DFT results

At the PBEsol level, Fe3CoNi8 [Cmmm, orthorhombic] shows a largest spin moment on one atom of 2.795 μB, a density of states within about 0.4 eV of the Fermi level of 0.835 states/eV per atom and a spin polarisation near the Fermi level of -57.36 %.
At the LDA+U level, the (110) facet of Ag2MnCr2S6 [C2/m, monoclinic] (10.1 Å film) shows a largest spin moment on one atom of 3.714 μB.
According to r²SCAN, Rb4MoS4 [P-43m, cubic] has a largest spin moment on one atom of 1.475 μB.
According to r2SCAN+rVV10, VFeF6 [R-3, rhombohedral] has a largest spin moment on one atom of 4.096 μB.
According to PBEsol, the (110) facet of Cs2RuCl6 (cesium hexachlororuthenate(IV)) [Fm-3m, cubic] (3.6 Å film) has a largest spin moment on one atom of 1.318 μB.
At the N12-SX level, a (110)-oriented film of K2NiO2 (about 11 Å thick) shows a largest spin moment on one atom of 1.363 μB.
According to r2SCAN+D3(BJ), HfVBr6 [P-31m, trigonal] has a largest spin moment on one atom of 2.552 μB.
At the r²SCAN level, a neutral Ba vacancy defect (Vac_{Ba}) in Ba2PI [R-3m, rhombohedral] (28-atom cell) (remark: doubtful) shows a largest spin moment on one atom of 0.474 μB.